Computed values

Compound  Space group  Case  Method  Remark  Result
titanium disilicide  Cmcm  C replacing Si (CSi), 4c silicon site, first neighbor another silicon atom 2.38 Å away  r2SCAN  -  relaxation volume in a 216-site supercell -8.7 Å^3; shortest defect–Si distance 1.98 Å; C defect-atom offset from the site center, Δr 0.46 Å; QTAIM charge of the C defect atom -2.13 e
Au  Fm-3m  Au vacancy at the intrinsic stacking fault on (111)  r2SCAN (VASP)  -  relaxation volume Ω_rel in the bulk-like region distant from the fault -6.9 Å^3
diamond cubic silicon  -  substitutional N impurity (NSi), ground-state structure at each charge state q  DD-r2SCAN  -  relaxation volume ΔV_rel of the 0 charge state -18.6 Å^3; strain derivative of the formation energy in charge state 0 under tensile biaxial strain in the (001) plane 145 meV/%; dE_f/dε for uniaxial stress ∥ [110] (ε > 0 in tension, q = 0, min. over orientations) 7 meV/%; strain derivative of the defect formation energy for uniaxial stress along [110] (tensile strain positive), charge state 0, maximum over defect orientations 129 meV/%
monoclinic HfO2  P21/c  C on O's site next to interstitial Li, in its lowest form at each charge  HSE06  not checked against measurements  V_rel (q = -1, EF = VBM) 8.9 Å^3; relaxation volume for q = -1, EF at the CBM 8.9 Å^3; sensitivity of the defect formation energy to biaxial tensile strain in the (001) plane, charge state -1, electron chemical potential at the VBM -166 meV/%; linear coefficient of E_f(ε) for uniaxial stress in the [100] direction, ε > 0 in tension, charge state -1, εF at the VBM -129 meV/%
4H-silicon carbide  -  F replacing C (FC), ground-state structure at each charge state q  HSE06  not checked against measurements  V_rel (q = +1, EF = VBM) 4.4 Å^3; relaxation volume for q = +1, EF at the CBM 4.8 Å^3; sensitivity of the defect formation energy to biaxial tensile strain in the (001) plane, charge state +1, electron chemical potential at the VBM -97 meV/%; dE_f/dε for uniaxial stress ∥ [100] (ε > 0 in tension, q = +1, EF = E_VBM, min. over orientations) -99 meV/%; maximum strain derivative of the defect formation energy over orientations, uniaxial tension along [100], charge state +1, Fermi level at the VBM 81 meV/%
beta-Ga2O3  C2/m  interstitial He, in the lowest form on its migration path  PBEsol  not checked against measurements  relaxation volume ΔV_rel of the 0 charge state 5.2 Å^3
theta-TaN  P-6m2  F on N's site next to a vacancy of N, in the lowest form on its migration path  r2SCAN  a rival form or path lies close; a doubtful electronic state; not checked against measurements  V_rel 3.1 Å^3
fcc copper  -  substitutional Pt impurity (PtCu)  PBEsol  this method missed its lab check  V_rel 4.6 Å^3; slope of the defect formation energy versus biaxial strain in the (111) plane (tensile positive) -62 meV/%; slope of defect formation energy vs. axial tensile strain, uniaxial stress in the [100] direction -8 meV/%